First-principles data

A neutral Cd interstitial in K4CdCl6 in R-3c (44-atom cell, from the pure elements) was studied in HSE06 (remark: doubtful: it includes the strain energy of another functional's geometry), where its E_form equals 2.28 eV. A two-dimensional crystal of titanium diselenide was studied in HSEsol, where its electron affinity χ equals 5.28 eV. Within r2SCAN, ordered Sc₂Mg₀.₂₅Zn₀.₇₅Ga in Pm3̄m, cubic is found to have a ΔH_f of -0.52 eV/atom. MnSbTe in P2₁/c, monoclinic was studied in WC, where its net spin moment equals 0.49 μ_B/atom. CsK2NaAu2As2 in Pm was studied in r2SCAN, where its ΔH_f equals -0.58 eV/atom. A neutral vacant Cd site (site 3 of 5) in Cd₅Zn₂S₇ in Cm, monoclinic (relative to the pure elements, supercell of 28 atoms) was studied in HSE06 (remark: doubtful: it includes the strain energy of another functional's geometry), where its E_form equals 5.21 eV. A neutral vacant Se site (next to 1 Ga and 2 In) in a sheet of ordered In₀.₂₅Ga₀.₇₅Se₀.₇₅S₀.₂₅ (32-atom host supercell) was studied in HSEsol, where its computed largest spacing between adjacent energy levels near the Fermi level equals 1.847 eV and its computed occupied-unoccupied gap equals 1.847 eV. Neutral B at an interstitial site in Zr₃IrN in Cmcm, orthorhombic (30-atom host supercell) was studied in PBEsol, where its N(E) within ~0.4 eV of E_F equals 0.622 states/eV per atom. Sc4CuAg3O8 in Imm2 was studied in r2SCAN, where its average distance between Ag and its 2 nearest neighbours equals 2.061 Å. Within r2SCAN, the (110) face of zircon-type cerium(IV) silicate (thickness t = 9.9 Å) is found to have an electron affinity χ of 5.90 eV. Within r2SCAN, a neutral C interstitial in MnAl2 in Fddd (24-atom cell) (remark: doubtful) is found to have a largest displacement of a host atom of 0.165 Å. Within HISS, the (11-20) surface of RbGaSbH in P3m1 (6.5 Å film) is found to have a computed band gap E_g of 1.78 eV. Within HSE06, a substitutional Sb impurity at the Ge site (site 5 of 8) in ordered Sn₀.₁₈₇₅Si₀.₃₁₂₅Ge₀.₅ in R3m, rhombohedral (1 out of 24) is found to have a N(E) within ~0.4 eV of E_F of 0.126 states/eV per atom. A neutral vacant Ir site (4-fold site) in Mo₂Ir₃B₅ in Imm2, orthorhombic (relative to the pure elements, supercell of 50 atoms) was studied in r2SCAN+SOC (remark: doubtful: it includes the strain energy of another functional's geometry), where its E_form equals 3.32 eV. Within HSE06, the (110) surface of RuZn4 in I4/m (13.2 Å film) is found to have a work function Φ of 3.33 eV. Within PBEsol, a substitutional Cu impurity at the Mg site in ordered MgSn₀.₅Ge₀.₅N₂ in Pmn2₁, orthorhombic (1 out of 8) is found to have a net spin magnetisation per cell of 1 μ_B and a maximum local spin moment of 0.435 μ_B. Ti₂Pd₂GaBi in I4̄2d, tetragonal was studied in r2SCAN+D3(BJ), where its ΔH_f equals -0.50 eV/atom. Within r2SCAN+rVV10, a substitutional N impurity at the O site in LuGaB₂O₆ in R3̄, rhombohedral (8.33% N substitution) is found to have a net spin magnetisation per cell of 1 μ_B and a maximum local spin moment of 0.504 μ_B. YbBi₂O₄Cl in P4/mmm, tetragonal was studied in optPBE-vdW, where its N(E) within ~0.4 eV of E_F equals 0.609 states/eV per atom. A substitutional Pd impurity at the Rh site in L12 NbRh₃ (16.7% Pd substitution) was studied in revTPSS, where its N(E) within ~0.4 eV of E_F equals 0.635 states/eV per atom. Within v2-sregTM, the (110) surface of ZrCd in P4/nmm (8.7 Å film) is found to have a N(E) within ~0.2 eV of E_F of 0.873 states/eV per atom. A substitutional Cd impurity at the Ag site (next to 8 Ag and 4 Au) in Au₂Ag₃ in I4/mmm, tetragonal (1 out of 15) was studied in r2SCAN, where its substitution energy E_sub equals -0.29 eV. Au substituting for Mg (next to 4 Ag and 4 Mg) in Mg2LaAg in F-43m (1 in 16) was studied in HISS, where its N(E) within ~0.4 eV of E_F equals 0.495 states/eV per atom. Within BLYP, the (10-10) surface of YTaN2 in R-3m (4.6 Å film) (remark: doubtful: it includes the strain energy of another functional's geometry) is found to have a surface energy γ of 1.77 J/m². A substitutional Sn impurity at the As site in ZrNi₅As in P4/mmm, tetragonal (1 out of 4) was studied in HSE06, where its N(E) within ~0.4 eV of E_F equals 0.273 states/eV per atom. Within HSE06, a (100) slab of K₂PdS₂ (roughly 9 angstroms thick) is found to have a work function Φ of 2.58 eV. The (001) face of CaRhSn₂ in Cmcm, orthorhombic (thickness t = 3.7 Å) was studied in LDA, where its work function Φ equals 4.20 eV. A substitutional Cd impurity at the In site in Ta₃In in Pm3̄n, cubic (1 out of 8) was studied in optB88-vdW, where its N(E) within ~0.4 eV of E_F equals 1.242 states/eV per atom. The (110) face of NbPt₂ in Immm, orthorhombic (thickness t = 9.1 Å) was studied in HISS, where its N(E) within ~0.2 eV of E_F equals 0.423 states/eV per atom. The (100) surface of Sc3Se2S in Immm (7.5 Å film) was studied in r2SCAN, where its N(E) within ~0.2 eV of E_F equals 0.613 states/eV per atom. Within PBEsol, ordered Ta₇Mo₀.₅W₀.₅ in Cmmm, orthorhombic is found to have a N(E) within ~0.4 eV of E_F of 1.202 states/eV per atom and an energy relative to the composition-weighted average of Ta₇Mo and Ta₇W in their Cmmm forms of 0.393 meV/atom. The (100) face of ordered AgIn₀.₅Ga₀.₅Te₂ in I4̄2m, tetragonal (thickness t = 15.7 Å) was studied in r2SCAN, where its surface energy γ equals 0.49 J/m².